Simulation summary

Crystal, Case, Functional, Remark, Result
"a-SiO2 surface, OH coverage 4.1 nm⁻²", "reaction O-H* + SiPh(OMe)3 → O-Si(OMe)3* + C6H6 (first ligand exchange), surface cell area 1.45 nm²", r2SCAN+rVV10, not checked against measurements; one patch of a glass that a learned potential made, "adsorption energy before reaction (negative if bound) -1.46 eV; reaction energy (from the separated reactants to the separated products) -2.02 eV; reaction energy (from the separated reactants to the separated products, at the best site found) -2.08 eV; reaction energy (from the separated reactants to the adsorbed products, before desorption) -2.24 eV; desorption energy of the gaseous product 0.22 eV"
hydrogen-terminated Ge(110) surface, "reaction GeH2(g) + H* → GeH3* (insertion in a surface bond) at a surface Ge atom, surface cell area 1.36 nm²", r2SCAN+rVV10, not checked against measurements, adsorption energy before reaction (negative if bound) -1.01 eV; reaction energy (from the separated reactants to the product) -2.35 eV
H-terminated GaN(0001)-(2×2) with N adatoms, "reaction Mg(C5H5)2(g) + H* → MgC5H5* + C5H6(g) (exchange with a surface group; the molecule's C atom bonds to the surface group's H atom, and the rest of the molecule stays on the surface) at a surface N adatom, surface cell area 1.05 nm²", r2SCAN+rVV10, not checked against measurements, "adsorption energy before reaction (negative if bound) -1.02 eV; reaction energy (from the separated reactants to the separated products) 0.72 eV; reaction energy (from the separated reactants to the adsorbed products, before desorption) 0.12 eV; desorption energy of the gaseous product 0.60 eV"
hydroxylated m-ZrO2(-111) with 4.5 bridging OH groups per nm², "reaction O-Zr(NEtMe)3* + H2O → O-Zr(NEtMe)2(OH)* + HNEtMe (co-reactant's ligand exchange; following O-H* + Zr(NEtMe)4 → O-Zr(NEtMe)3* + HNEtMe; the grafted Zr is bonded to two O of the surface), surface cell area 1.33 nm²", HSE06-D3(BJ)//r2SCAN+rVV10, not checked against measurements, "adsorption energy before reaction (negative if bound) -1.12 eV; reaction energy (from the separated reactants to the separated products) -0.62 eV; reaction energy (from the separated reactants to the separated products, at the best site found) -0.75 eV; reaction energy (from the separated reactants to the adsorbed products, before desorption) -0.74 eV; desorption energy of the gaseous product 0.12 eV"
α-AlF3(01-12) plus one AlF3 unit, "ligand transfer F* + AlCl(CH3)2 → CH3* + AlFCl(CH3), which hands CH3 to the added Al atom (originally bonded to 5 F; already with 2 CH3 in place of as many F), surface unit cell of 1.92 nm²", HSE06-D3(BJ)//r2SCAN+rVV10, not checked against measurements, adsorption energy before reaction (negative if bound) -2.21 eV
HfF4(100), "ligand transfer F* + TiCl4 → Cl* + TiFCl3, which hands Cl to a top Hf atom (originally bonded to 6 F), surface unit cell of 1.52 nm²", r2SCAN+rVV10, not checked against measurements, "adsorption energy before reaction (negative if bound) -1.04 eV; reaction energy (from the separated reactants to the separated products) 0.02 eV; reaction energy (from the separated reactants to the adsorbed products, before desorption) -0.68 eV; desorption energy of the gaseous product 0.70 eV"
otherwise H-covered Si(001)-2×1, "reaction Si2H6(g) → SiH3* + SiH3* (dissociative adsorption; SiH3 goes to the Si atom and SiH3 to the Ga atom) at the two atoms of one dimer (bare Si and bare Ga), 2.36 nm² cell", rev-vdW-DF2//r2SCAN+rVV10, not checked against measurements, adsorption energy before reaction (negative if bound) -0.41 eV; reaction energy (from the separated reactants to the product) -1.34 eV
β-phase Si3N4(0001) with surface group densities of 6.0 nm⁻² (NH2) and 6.0 nm⁻² (NH), "reaction N-H* + SiH3(NSi2H6) → N-SiH2(NSi2H6)* + H2 (first ligand exchange), surface cell area 1.50 nm²", ωB97M-V//r2SCAN+rVV10 with a CCSD(T) cluster correction, not checked against measurements, "adsorption energy before reaction (negative if bound) -0.54 eV; reaction energy (from the separated reactants to the separated products) -0.81 eV; reaction energy (from the separated reactants to the adsorbed products, before desorption) -0.75 eV"
clean Si(001)-(2×1), "reaction GeH3Cl(g) → GeH3* + Cl* (dissociative adsorption; the two halves go to facing atoms of two dimer rows) at whichever two nearby dimer atoms give the lowest path (bare Si and bare Si), surface cell area 2.36 nm²", rev-vdW-DF2//r2SCAN+rVV10, not checked against measurements, "adsorption energy before reaction (negative if bound) -0.60 eV; reaction energy (from the separated reactants to the product, at the best site found) -2.51 eV"
"Si(001)-(2×1):H surface, apart from the reacting sites", "reaction SiH3CH3(g) → SiH3* + CH3* (dissociative adsorption; SiH3 goes to the Ge atom and CH3 to the Si atom) at neighbouring atoms of two dimers in one row (bare Si and bare Ge), surface cell area 2.36 nm²", HSE06-D3(BJ)//r2SCAN+rVV10, not checked against measurements, adsorption energy before reaction (negative if bound) -0.63 eV; reaction energy (from the separated reactants to the product) -2.50 eV
clean Si(001)-2×1, "reaction AsH3(g) → AsH2* + H* (dissociative adsorption; AsH2 goes to the Si atom and H to the Sn atom) at the two atoms of one dimer (bare Si and bare Sn), 2.36 nm² cell", r2SCAN+rVV10, not checked against measurements, adsorption energy before reaction (negative if bound) -1.15 eV; reaction energy (from the separated reactants to the product) -1.72 eV
bare anatase TiO2(101), "etch step *Ti + *OH + HBr(g) → *Ti-Br + H2O(g) (HBr turning OH into H2O; once the site has reacted with 1 HBr), 1.16 nm² cell", r2SCAN+rVV10, not checked against measurements, "adsorption energy before reaction (negative if bound) -0.77 eV; reaction energy (from the separated reactants to the separated products) 0.08 eV; reaction energy (from the separated reactants to the adsorbed products, before desorption) -0.73 eV; desorption energy of the gaseous product 0.82 eV"
"TiN(111), with a full layer of O in the places of the next N, and H on one O in three", "etch step *Ti + *OH + HCl(g) → *Ti-Cl + H2O(g) (HCl turning OH into H2O), 0.93 nm² cell", rev-vdW-DF2//r2SCAN+rVV10, not checked against measurements, "adsorption energy before reaction (negative if bound) -0.53 eV; reaction energy (from the separated reactants to the separated products, at the best site found) 0.05 eV"
H-covered (0001) face of 4H-SiC, "reaction CH3(g) + H* → CH4(g) (abstraction by a radical) at a surface Si atom, surface cell area 0.98 nm²", rev-vdW-DF2//r2SCAN+rVV10, not checked against measurements, "adsorption energy before reaction (negative if bound) -0.10 eV; reaction energy (from the separated reactants to the separated products) -0.89 eV; reaction energy (from the separated reactants to the adsorbed products, before desorption) -1.00 eV; desorption energy of the gaseous product 0.10 eV"
F-terminated α-Al2O3(0001) (15.3 F/nm²), "ligand transfer F* + AlCl3 → Cl* + AlFCl2, which hands Cl to a top Al atom (originally bonded to 3 O and 3 F), surface unit cell of 1.37 nm²", RPBE//r2SCAN+rVV10, not checked against measurements, "adsorption energy before reaction (negative if bound) 0.36 eV; reaction energy (from the separated reactants to the separated products, in the surface's lowest form found) 1.08 eV"
hydroxyl-covered β-Ga2O3(010) surface bearing 5.8 terminal and 5.8 bridging OH groups nm⁻², "reaction O-GaEt2* + H2O → O-GaEt(OH)* + C2H6 (co-reactant's ligand exchange; following O-H* + GaEt3 → O-GaEt2* + C2H6; the grafted Ga is bonded to one O and one OH of the surface), surface cell area 1.37 nm²", rev-vdW-DF2//r2SCAN+rVV10, not checked against measurements, "adsorption energy before reaction (negative if bound) -0.72 eV; reaction energy (from the separated reactants to the separated products) -1.07 eV; reaction energy (from the separated reactants to the separated products, at the best site found) -1.62 eV; reaction energy (from the separated reactants to the adsorbed products, before desorption) -1.22 eV; desorption energy of the gaseous product 0.15 eV"